Simulation summary

According to BEEF-vdW, the (001) surface of orthorhombic Zr2BN in Cmcm (film thickness 4.8 Å) has a work function Φ of 3.56 eV.

According to r2SCAN meta-GGA, the (010) surface of Sc3TaNb2C6 in C2/m (4.8 Å film) has a work function Φ of 3.82 eV.

According to HSE12s, the neutral Va_S defect (site 5 of 8) in a sheet of Sn2NbHfS8 (36 atoms per supercell) (remark: doubtful) has a work function Φ of 5.47 eV.

At the DFT-LDA level, the (100) surface of orthorhombic NiYGe2 in Cmcm (film thickness 6.1 Å) shows a work function Φ of 4.27 eV.

According to HSE06 hybrid DFT, the (101) surface of tetragonal Nb5Ta4Ti in P4/mmm (film thickness 9.6 Å) has a work function Φ of 3.64 eV.

At the r2SCAN meta-GGA level, a (100)-oriented film of Al3IrLa (approx. thickness 9 Å, Ge instead of the outermost Al) shows a work function Φ of 4.02 eV.

At the HSE06 hybrid DFT level, the (001) surface of tetragonal Cu4CaP2 in P42/mnm (film thickness 7.5 Å) (remark: doubtful: this k-mesh is coarse for a metal) shows a work function Φ of 4.59 eV.

At the MS0 level, the (110) surface of Tl2WCl4Br2 in C2/m (11.4 Å film) shows a work function Φ of 4.51 eV.

According to DFT (PBEsol), the (010) surface of orthorhombic PdTiSi in Pnma (film thickness 5.6 Å) has a work function Φ of 4.54 eV.

At the HSE06 hybrid DFT level, the (11-20) surface of trigonal IrScBaO6 in P312 (film thickness 8.0 Å) shows a work function Φ of 6.18 eV.

According to r2SCAN meta-GGA, the (110) surface of Au5In in P2/m (11.4 Å film) (remark: doubtful: the cells may differ in a second way, such as a distortion that only some of them made, so their differences needn't come from the stated change) has a work function Φ of 4.70 eV.

According to N12, the (110) surface of tetragonal Al2Ag2Y in P4/nmm (film thickness 6.4 Å) has a work function Φ of 3.65 eV.

At the WC level, the (10-11) surface of Rh4Ni in R-3m (9.2 Å film) shows a work function Φ of 4.70 eV.

Experiment gives TiSi2 (Fddd) a work function of 3.95 eV. At the r2SCAN meta-GGA level, the (110) surface of C54 TiSi2 (film thickness 6.2 Å) shows a work function Φ of 4.91 eV.

At the r2SCAN meta-GGA level, the (010) surface of orthorhombic InRh2Y2 in Immm (film thickness 5.8 Å) shows a work function Φ of 3.76 eV.

According to BEEF-vdW, the (010) surface of orthorhombic In5Au3Sb in Imm2 (film thickness 20.9 Å) has a work function Φ of 4.18 eV.

At the DFT (PBEsol) level, the (010) surface of NbPtGe in Pnma (7.9 Å film) shows a work function Φ of 4.67 eV.

According to r2SCAN meta-GGA, the (10-10) surface of hexagonal AlTaTi in P63/mmc (film thickness 11.8 Å) has a work function Φ of 3.93 eV.

At the DFT-LDA level, a (001) film of HfCoAl2 (about 13 Å thick (on the ordered crystal's own axes)) shows a work function Φ of 4.14 eV.

According to r2SCAN meta-GGA, the (110) surface of Fe2Al in I41/amd (3.8 Å film) has a work function Φ of 4.09 eV.

According to HSE06 hybrid DFT, the (110) surface of cubic AlMoWTi in F-43m (film thickness 6.6 Å) has a work function Φ of 4.58 eV.

According to r2SCAN meta-GGA, the (010) surface of orthorhombic Ga5Cu2Ba in Immm (film thickness 7.1 Å) (remark: doubtful) has a work function Φ of 3.65 eV.

According to r2SCAN meta-GGA, a (100)-oriented film of InPtMg (approx. thickness 14 Å, Al instead of the outermost In) has a work function Φ of 3.79 eV.

When YSi2 (phase not stated) is measured, the work function is 3.48 eV (thermionic emission). According to r²SCAN+SOC, the (10-11) surface of YSi2 in P6/mmm (7.8 Å film) has a work function Φ of 4.07 eV.